TlKTe₃ (space group No. 44) / DFT-HSE06 / calculated Eg (direct) 1.44 eV
RbTa(BO3)2 (space group R-3) / DFT-r2SCAN / optical dielectric constant calculated with r2SCAN 3.18
bismuth tribromide (BiBr₃) (space group No. 148) / DFT-HSE06 / calculated E_gap 3.5 eV
CuCNO (space group Cmcm) / DFT-r2SCAN / high-frequency dielectric constant 4.86
LiMgPd2Sb2 (space group P-4m2) / DFT-r2SCAN / net magnetic moment μ 0.0 Bohr magnetons per atom
TaZrLaO₆ (space group No. 150) / DFT-r2SCAN / high-frequency dielectric constant 4.41 / lowest optical phonon frequency ω_opt(Γ) 57 cm⁻¹ / maximum phonon frequency ω_max at Γ (with NAC) 792 cm⁻¹ / average frequency ω_avg of the polar lattice vibrations 138 cm⁻¹
Mo₃Y₂Si₄ (space group No. 14) / DFT-r2SCAN / density ρ 6.36 g/cm^3 / E_compound − E_competing phases 7 meV per atom / cohesive energy (E_coh) 5.55 eV atom⁻¹ / density of states at the Fermi energy 0.32 per eV per atom
OsSc₂ (space group No. 139) / DFT-r2SCAN / density ρ 7.67 g/cm^3 / cohesive energy (E_coh) 5.83 eV atom⁻¹ / density of states at the Fermi energy 0.31 per eV per atom